With PBE0-D3(BJ), we obtain for the gas-phase reaction Cu(hfac)2(NH2Me) → Cu(hfac)2 + MeNH2 (hfac: hexafluoroacetylacetonato) an interatomic distance from copper to the nitrogen atom of the leaving ligand in the reactant of 2.016 angstrom, a total Wiberg-Mayer bond order to the dissociating ligand of 0.32, a relaxed force constant of the bond that breaks of 119 N/m, a net charge on the dissociating ligand in the undissociated reactant from Bader analysis of 0.19 e and an electronic dissociation energy to frozen fragments of 158 kJ mol⁻¹.